low-cristobalite SiO2(101) carrying 4.9 single (Q³) SiOH groups per 100 Å², reaction O-AlMe2* + MeOH → O-AlMe(OMe)* + CH4 (co-reactant's ligand exchange; following O-H* + AlMe3 → O-AlMe2* + CH4; the grafted Al is bonded to one O and one OH of the surface), 1.63 nm² supercell by r²SCAN+rVV10 -> lower limit on ν_i of the TS imaginary mode 1140 cm-1